Calculated properties

formula & symmetry & functional & ΔE$_{f}$ [eV per atom] \\
\hline
Li2TiSiO5 & P4/nmm & DFT-r2SCAN & -3.0 \\
Ir$_{2}$Cu & P$\bar{3}$m1 & DFT-r2SCAN & 0.1 \\
Tl$_{16}$Hg$_{7}$TcTe$_{16}$ & P1 & DFT-r2SCAN & -0.2 \\
Eu3InO & Pm-3m & DFT-r2SCAN & -1.5 \\
In$_{36}$TcTe$_{18}$Se$_{17}$ & P3m1 & r2SCAN+rVV10 & -0.5 \\
Ce$_{3}$Mn$_{4}$Pb$_{4}$ & Immm & DFT-r2SCAN & -0.3 \\
KZr$_{2}$Te$_{6}$ & Amm2 & r2SCAN+rVV10 & -1.0 \\
Cu$_{2}$Ga$_{2}$TeS$_{3}$ & C2 & r2SCAN+rVV10 & -0.6 \\
D022 TaNi$_{3}$ & I4/mmm & r2SCAN+rVV10 & -0.3 \\
K2PtAs2 & Cmcm & r2SCANh & -0.7 \\
orthorhombic GdVO$_{3}$ & - & DFT-r2SCAN & -3.3 \\
AgAsO$_{2}$ & C2 & DFT-HSE06 & -0.8 \\